formula	symmetry	theory	result
hexagonal Co3 Fe1	#194	DFT-PBEsol	net magnetic moment 1.78 μB per atom
cubic Ba1 Nb1 O6 Pb1 Ta1	#216	DFT-r2SCAN	density of states within about 0.2 eV of the Fermi level 0.328 states/eV per atom